Computed values

DFT-r2SCAN gives CuZnGa [F-43m] a theoretical band-gap energy of 0.00 eV.
DFT-HSE06 gives Cu₃(PO₄)F₃ [R3] a theoretical band-gap energy of 4.03 eV.
DFT-HSE06 predicts that Ba2Mo2F11 [P32] has a theoretical band-gap energy of 1.62 eV.
r2SCAN+rVV10 gives CeBr₈ [C2/c] a theoretical band-gap energy of 0.52 eV.
DFT-HSE06 predicts that C30H24CdN4O8 [P-1] has a theoretical band-gap energy of 3.36 eV.
DFT-r2SCAN gives Na₃CoCr₃S₈ [R-3m] a theoretical band-gap energy of 0.00 eV.
DFT-HSE06 gives Rb₂NiI₅ [I4mm] a theoretical band-gap energy of 0.20 eV.
r2SCAN+rVV10 predicts that C4H8CuO6 [P-1] has a theoretical band-gap energy of 1.72 eV.
r2SCAN+rVV10 predicts that Cs₂GeI₂Br₂ [I4/mmm] has a theoretical band-gap energy of 1.00 eV.
DFT-r2SCAN predicts that Cr2Mn5N2 [C2/m] has a theoretical band-gap energy of 0.00 eV.
DFT-HSE06 predicts that Ba2ScPaO6 [Fm-3m] has a theoretical band-gap energy of 5.41 eV.
DFT-HSE06 gives SeF [P1] a theoretical band-gap energy of 2.03 eV.
DFT-HSE06 predicts that SmCuSi [P6₃/mmc] (remark: 4f levels left out) has a theoretical band-gap energy of 0.00 eV.
DFT-HSE06 predicts that KLiAgF₆ [C2] has a theoretical band-gap energy of 2.20 eV.
DFT-HSE06 predicts that NaCeSeS [R3m] has a theoretical band-gap energy of 2.93 eV.
DFT-HSE06 predicts that Rb₂PrErTe₄ [P2/m] (remark: 4f levels left out) has a theoretical band-gap energy of 1.89 eV.